{"compound": "SrPo", "space_group": "Fm-3m", "system": "(001) surface, 16.9 Å film", "method": "hybrid DFT (HSE06)", "average distance from each atom to its closest neighbor [Å]": 3.385, "slab thickness between the outermost nuclei [Å]": 13.85, "shortest interatomic distance d_min [Å]": 3.331}
{"compound": "HgS (mercury(II) sulfide)", "space_group": "P42/mnm, tetragonal", "system": "(101) slab, 14.4-Å-thick slab", "method": "DFT (r2SCAN)", "average distance from each atom to its closest neighbor [Å]": 2.354, "slab thickness between the outermost nuclei [Å]": 12.74, "shortest interatomic distance d_min [Å]": 2.347}
{"compound": "Sr4RhPt(001)", "space_group": "C2/c, monoclinic", "system": "8.3-Å-thick slab", "method": "DFT (r2SCAN)", "average distance from each atom to its closest neighbor [Å]": 2.968, "slab thickness between the outermost nuclei [Å]": 6.646, "shortest interatomic distance d_min [Å]": 2.797}
{"compound": "Fe3Ni4Ga(100)", "space_group": "I4/mmm, tetragonal", "system": "3.5-Å-thick slab", "method": "DFT-PBEsol", "average distance from each atom to its closest neighbor [Å]": 2.398, "slab thickness between the outermost nuclei [Å]": 2.387, "shortest interatomic distance d_min [Å]": 2.376}